First-principles data

Formula	Space group	Method	Result
Li<sub>5</sub>PaSe<sub>5</sub>	C2/m	r2SCAN shifted to the HSE06 gap	long-wavelength limit of the optical refractive index n<sub>∞</sub> 2.36; ion-clamped dielectric constant 5.56; refractive index at a wavelength of 589 nm 2.65; zero-frequency electronic birefringence Δn(0) 0.034; 589 nm birefringence 0.164; direct optical absorption onset E<sub>onset</sub> at 1 μm⁻¹ 2.46 eV
Au<sub>4</sub>BiZn	P4/mmm	r²SCAN	bandwidth of hyperbolic dispersion 0.00 eV; average interband ε₂ between 800 and 2500 nm 63
Au<sub>4</sub>GaMgSc<sub>2</sub>	R-3m	r²SCAN	DOS at E<sub>F</sub> with SOC 0.37 per eV per atom
AlNi<sub>4</sub>	I4/m	r²SCAN	Bader volume averaged over Ni sites 12.4 Å³; Bader volume averaged over Al sites 5.0 Å³